Calculated properties

crystal; case; functional; remark; energy of the heaped or upright form less the flat-lying form [eV]
a 6-atom W cluster on bare TiN(111), ending in Ti; unreacted with the surface; DFT-PBEsol; "the same calculation in r2SCAN+rVV10 missed its lab check; a larger cell may hold a lower, longer shape; the slab's magnetism may be an artefact"; 0.89
adsorbed rhodium cluster of 5 atoms on single-layer MoS2; no chemical reaction with the support; rev-vdW-DF2; the same calculation in r2SCAN+rVV10 missed its lab check; -0.17